Simulation summary

MnRuNiAl (F-43m) by DFT-r2SCAN => magnetic moment 1.0 Bohr magnetons per atom
Ga6PdNd (P4/mmm, #123) by PBEsol+U+SOC => magnetic moment 0.4 Bohr magnetons per atom